Calculated properties

GaBNP (space group R3m) by PBE+D3(BJ) -> formation energy per atom -0.49 eV per atom
TaSiC₂ (space group P6₃mc) by optB88-vdW (remark: doubtful: it includes the strain energy of another functional's geometry) -> formation energy per atom -0.02 eV per atom
Zr₃WGe₃Si₅ (space group P2) by r2SCAN meta-GGA -> formation energy per atom -0.37 eV per atom
TaMoC2 (space group P4/mmm) by r2SCAN+D3(BJ) -> formation energy per atom -0.32 eV per atom